GGA-PBEsol gives P substituting for Ru at the Σ5 (210)[001] symmetric tilt grain boundary in CsCl-type RuAl (one solute atom per 1.19 nm²) (remark: not checked against measurements) a solute segregation energy to the energetically preferred site from a substitutional site in bulk RuAl (negative if bound) of -2.71 eV.